Task: estimate the DFT-LDA result for Cd₆Se₄TeS (C222, no. 21) (remark: doubtful: it includes the strain energy of another functional's geometry).
Answer: mixing enthalpy with respect to I4̄m2 Cd₃Se₂Te and I4̄m2 Cd₃Se₂S 1.649 meV/atom